Computed values

compound  case  method  volume per atom [Å3/atom]
wurtzite-derived zinc silicon nitride  +0.5% [100] uniaxial strain  optB88-vdW  10.6